First-principles data

1. substitutional Cu on Al sites at the Σ3 (112)[1-10] STGB in CsCl-structured NiAl, with 4.98 solute atoms per square nanometre: r²SCAN min. Cu-Al interatomic distance, d_min 2.44 Å, min. Cu-Ni interatomic distance, d_min 2.45 Å, net Bader charge of the Cu solute atom -0.35 e, expansion normal to the boundary relative to the clean boundary -0.09 Å
2. CsCl-type RuAl bicrystal with Cu-for-Ru substitution at its Σ5 (310)[001] symmetric tilt boundary, with 3.55 solute atoms per square nanometre: r²SCAN (remark: the solute's site lies off the boundary plane) min. Cu-Al interatomic distance, d_min 2.35 Å, min. Cu-Ru interatomic distance, d_min 2.54 Å, closest Cu-Cu approach 2.98 Å, net Bader charge of the Cu solute atom -0.37 e, expansion normal to the boundary relative to the clean boundary -0.06 Å